When Sc3InO (Pm-3m, No. 221) is calculated with RPA@r²SCAN, the formation energy per atom is -1.5 eV atom⁻¹.

We ran MS-B86bl on Ba2ScZrO6 (Fm-3m, No. 225) (remark: doubtful: it includes the strain energy of another functional's geometry) and found that its formation energy per atom is -3.0 eV atom⁻¹.